DFT results

PBE gives a sheet of Nb2Mo2S5Se3 (+3% biaxial strain in its plane) a density of states within about 0.2 eV of the Fermi level of 0.502 states/eV per atom, an energy relative to the unstrained cell of 21.70 meV/atom and a mean in-plane stress, positive in tension of 3.637 N/m.